Computed values

Calculations on the reaction H2 → H* + H* (with one H going to the surface's O) on W(110) with a (2×1) overlayer of 0.5 ML O in threefold hollow sites (simulation cell cross-section 1.13 nm²) with r2SCAN+rVV10 yield a Bader charge of the reacting W atom at the transition state of 0.46 e and a Bader charge of the reacting O atom at the transition state of -1.15 e.